1. gaseous SbH2(vinyl)⁺, doublet, rearranged, cation of: dihydrido(vinyl)antimony: ωB97X-D3(BJ) shortest Sb–H distance 1.697 Å, shortest Sb–C distance 2.434 Å